DFT results

According to GW (G₀W₀@r2SCAN), La2ZnO4 (space group #12) has a calculated band gap of 5.04 eV.
At the DFT (r2SCAN) level, NaCuSe (space group #129) shows a me* of 0.13 m_0.
At the DFT (r2SCAN) level, HfZr2Ni2AuZn3 (space group #38) shows a calculated E_gap with SO coupling of 0.00 eV.
According to r2SCAN + spin-orbit coupling, Nb4Fe2N (space group #227) has an iron orbital moment m_orb for S ∥ a of 0.044 μB.
According to DFT (r2SCAN), CaCuO2 (space group P4/mmm) has a density of states effective mass for electrons of 1.6 m_0, an electron effective density of states (Nc) at 300 K of 5.1e+19 cm⁻³, a gap to the next-higher conduction band in the same spin channel of 4.29 eV, a hole mass of 0.46 m_0, a valence-band density-of-states effective mass of 4.0 m_0 and an effective density of states in the valence band at 300 K of 2e+20 cm⁻³.
According to DFT (r2SCAN), Y2Ru5GeB2 (space group #127) has an yttrium 4d density of states at the Fermi energy per eV per yttrium atom of 0.26, a ruthenium 4d density of states at the Fermi energy per eV per ruthenium atom of 1.15, a germanium 4s density of states at the Fermi energy per eV per germanium atom of 0.009, a germanium 4p density of states at the Fermi energy per eV per germanium atom of 0.17 and a boron 2p density of states at the Fermi energy per eV per boron atom of 0.14.
At the r2SCAN+U level, Ba3CoRu2O9 (space group #164) shows a magnetization M of 0.00 Bohr magnetons per atom.
According to DFT (r2SCAN), Hf2VGe2 (space group #127) has an E_f of -0.66 eV/atom.
At the DFT (r2SCAN) level, Sm3Rh2 (space group R-3) shows an imaginary part of the dielectric constant due to interband transitions at 0.5 eV of 78, an imaginary part of the dielectric constant due to interband transitions at 0.75 eV of 43, an imaginary part of the dielectric constant due to interband transitions at 1 eV of 32, an imaginary part of the dielectric constant due to interband transitions at 1.25 eV of 31, an imaginary part of the dielectric constant due to interband transitions at 1.5 eV of 25 and an imaginary part of the dielectric constant due to interband transitions at 2 eV of 27.
At the DFT (r2SCAN) level, BiMg2O2(AsO4) (space group Cmcm) shows an As 4p PDOS per atom integrated over occupied states of 1.2, a mean energy of the filled arsenic 4p states measured from the valence band edge of -4.60 eV, an O 2p PDOS per atom integrated over occupied states of 5.2 and a mean energy of the filled oxygen 2p states measured from the valence band edge of -2.10 eV.
At the r2SCAN + spin-orbit coupling level, pyrochlore cadmium pyrotantalate shows a SOC-induced valence-band spin splitting of 0.00 meV, a spin-splitting parameter α of the valence band of 0.00 eV Å, a CB spin splitting of 0.00 meV and a conduction band spin splitting parameter αc of 0.00 eV Å.
At the DFT (r2SCAN) level, Ti9In2Ga (space group #123) shows a titanium 3d density of states at the Fermi energy per eV per titanium atom of 0.69, an indium 5s density of states at the Fermi energy per eV per indium atom of 0.018, an indium 5p density of states at the Fermi energy per eV per indium atom of 0.23, a gallium 4s density of states at the Fermi energy per eV per gallium atom of 0.014 and a gallium 4p density of states at the Fermi energy per eV per gallium atom of 0.19.
According to r2SCAN+U shifted to the HSE06 gap, SrMnSi4O10 (space group #130) has a long-wavelength limit of the optical refractive index n∞ of 1.58, a high-frequency dielectric constant of 2.50, a refractive index at a wavelength of 589 nm of 1.59, a birefringence Δn at long wavelengths of 0.006, a 589 nm birefringence of 0.007 and an Abbe's number of 66.
According to DFT (r2SCAN), orthorhombic Ag2SO4 (space group Fddd) has a calculated min. direct gap of 1.95 eV.
At the DFT (r2SCAN) level, SrGeV2O8 (space group #15) shows an energy separation between the two highest valence bands of 0.00 eV.
At the DFT (r2SCAN) level, ScTi2Ni9 (space group #123) shows an ε1 at 633 nm of 1.2 and an imaginary dielectric function ε2(633 nm) of 51.
According to DFT (r2SCAN), Sc2Ga8Al (space group #123) has an Al 3p PDOS per atom integrated over occupied states of 1.9 and an Al 3p-band center vs. EF (occupied states) of -4.72 eV.
At the DFT (r2SCAN) level, TiWZn (space group #129) shows an imaginary part of the dielectric constant due to interband transitions at 3 eV of 23 and an imaginary part of the dielectric constant due to interband transitions at 5 eV of 13.
According to r2SCAN+rVV10, BaAu2SnS4 (space group #23) has a calculated min. direct gap of 1.32 eV and a calculated E_gap with SO coupling of 0.94 eV.
According to r2SCAN+U, Rb2PuBr4F2 (space group P-1) has an E_f of -2.41 eV/atom.
According to DFT (r2SCAN), Ti3MoIn2 (space group #65) has a bulk modulus K of 128 GPa.
According to DFT (r2SCAN), CaPtInSn (space group #38) has an E_f of -0.81 eV/atom.
At the DFT (r2SCAN) level, MnPd3Pt4 (space group C2/m) shows a G-modulus of 65.6 GPa, an elastic modulus (E) of 179 GPa, a lateral contraction ratio ν of 0.36, a density of 16 g/cm^3, an incompressibility K of 216 GPa and an elastic anisotropy (universal index) of 0.78.
According to DFT (r2SCAN), Sc3Mg2Pd2 (space group #12) has a G-modulus of 29.1 GPa, an elastic modulus (E) of 76.3 GPa, a lateral contraction ratio ν of 0.31, a density of 4.53 g/cm^3, an incompressibility K of 66.3 GPa and an elastic anisotropy (universal index) of 0.67.
At the DFT (r2SCAN) level, Ti5Rh4Cu (space group #123) shows a volume per atom of 14.7 A^3/atom.
According to r2SCAN shifted to the HSE06 gap, RbVO2(SO4)·3H2O (space group P21) has an a-axis refractive index at 589 nm of 1.64, a n (E ∥ b, λ = 589 nm) of 1.67 and a refractive index along c* at a wavelength of 589 nm of 1.76.
At the r2SCAN+rVV10 level, Na3InBr6 (space group #163) shows an In 5s PDOS per atom integrated over occupied states of 0.9, a mean energy of the filled indium 5s states measured from the valence band edge of -5.08 eV, an In 5p PDOS per atom integrated over occupied states of 1.5, a Br 4p PDOS per atom integrated over occupied states of 5.5 and a mean energy of the filled bromine 4p states measured from the valence band edge of -0.90 eV.
At the DFT (r2SCAN) level, SrNi2P4 (space group #70) shows a principal component of the electric field gradient at the strontium site of 3.35 ×10²¹ V/m², an asymmetry parameter η of the Sr EFG tensor of 0.57, a modulus of the strontium nuclear quadrupole coupling e²Qq/h of 24.7 MHz, a position of the highest-frequency peak in the strontium NQR spectrum of 4.01 MHz, a principal component of the electric field gradient at the nickel site of -1.83 ×10²¹ V/m² and an asymmetry parameter η of the Ni EFG tensor of 0.39.
According to DFT (r2SCAN), Ag3Ga8 (space group Pm-3m) has a bulk modulus K of 67 GPa.
According to DFT (r2SCAN), CaMg14Co (space group #6) has a density of states at the Fermi energy of 0.39 per eV per atom.
According to r2SCAN+rVV10, C10H8BrN3O2 (space group P-1) has a K/G of 2.31, a longitudinal wave speed cL of 3.30 km s⁻¹, a speed of sound (transverse waves) of 1.73 km s⁻¹, a vm of 1.93 km s⁻¹, a Debye temperature (ΘD) of 265 K and a κ_min of 0.80 W/(m K).
According to r2SCAN+rVV10, NaBaBi (space group #189) has a density of states effective mass for electrons of 0.12 m_0, an electron effective density of states (Nc) at 300 K of 1.1e+18 cm⁻³, an energy of the next conduction band above the lowest one of 0.15 eV, a hole mass of 0.31 m_0, a valence-band density-of-states effective mass of 0.42 m_0 and an effective density of states in the valence band at 300 K of 6.9e+18 cm⁻³.